Crystal	System	Functional	Remark	Mean length of the stretching bonds [Å]
H-covered Si(001)-2×1	band of the Ge-H stretch of GeH2 bonded to two Si (the higher in wavenumber of 2 such; one mode per cell) at the reacting site before the step H* + H* → H2(g) (with one atom from each of two neighbouring top atoms that aren't dimerised (SiH-H and GeH-H); each site atom also has an outer H), 2.4 nm² cell	PBEsol	-	1.540
SiO₂ (amorphous, surface OH: 4.1 nm⁻²)	band of the antisymmetric Mo-Cl stretch of Cl bonded to Mo (mixed with the skeletal bend at Mo bonded to four Cl and two O; skeletal bend at Si bonded to four O; 2 modes per cell) at the reacting site before the step O-H* + O-MoCl4* → (O)2MoCl3* + HCl (earlier: MoCl5 binds at O-H and loses Cl as HCl), 1.5 nm² per periodic cell	rev-vdW-DF2	one small patch, and a learned potential made the glass	2.358
β-Si₃N₄(0001) with 6.0 NH₂/nm² and 6.0 NH/nm²	band of the symmetric C-H stretch of CH3 bonded to C (mixed with the symmetric C-H stretch of CH2 bonded to two C; one mode per cell) at the reacting site after the step N-H* + Si(nPr)Cl3 → N-Si(nPr)Cl2* + HCl, 1.5 nm² per periodic cell	rev-vdW-DF2	the product may have lower forms	1.103